Calculated properties

| Formula | Functional | Remark | Thermodynamic energy threshold E$_{thr}$ at 0 K [eV] |
|---|---|---|---|
| gas-phase dissociative ionization e⁻ + WPhF5 → WPhF4 + F⁺ + 2 e⁻ | ωB97M-V//ωB97X-D3(BJ) | not checked against measurements | 21.41 |